First-principles data

mBEEF gives Ni4Co3RuGe4 [No. 156] an average DOS within approximately ±0.4 eV of the Fermi level of 0.572 states/eV per atom, a spin polarisation in the vicinity of the Fermi level of -14.29 % and a maximum spin magnetic moment on a single atom of 1.306 μB. HSE06+D3 gives SeO2 [No. 26] (+1.5% biaxial strain in the (100) plane) a calculated energy gap of 5.21 eV.